Calculated properties

[DFT-r2SCAN] anatase titanium dioxide (I41/amd, #141), (100) biaxial strain, ε = +0.8%: reciprocal of the direction-averaged inverse hole effective mass = 1.489 mₑ, total energy per atom referenced to zero strain = 1.242 meV atom⁻¹, average in-plane stress (σ_xx + σ_yy)/2 (tensile > 0) = 2.442 GPa; vs measured: unstrained TiO2 (anatase, I41/amd): hole mass = 0.8 m_e
[DFT (LDA)] zinc-blende silver bromide, (001) biaxial strain, ε = +1%: reciprocal of the direction-averaged inverse hole effective mass = 0.498 mₑ; vs measured: unstrained AgBr (Fm-3m): hole mass = 1.71 m_e (single crystal, polaron mass; one of two values from band anisotropy, cyclotron resonance)
[DFT-PBEsol] Pb2HgGa2O6 (R-3m, #166) (remark: doubtful): reciprocal of the direction-averaged inverse hole effective mass = 1.994 mₑ
[DFT-PBEsol] ordered Hf0.5Zr0.5S2 (P-3m1, #164), -4.5% [1-100] uniaxial strain: reciprocal of the direction-averaged inverse hole effective mass = 0.324 mₑ